Computed values

Crystal	Symmetry	System	Method	Density of states within about 0.4 eV of the Fermi level [states/eV per atom]
Ba4RhP	P-1	-	PBEsol	0.692
TaAl7	Fm-3m	-	HSEsol	0.522
α-NbPd3	-	cadmium atom occupying a palladium lattice site (site 1 of 2), 1-in-27 replacement	HSE06	0.374
Nb2CN	P-6m2	-	LAK	0.377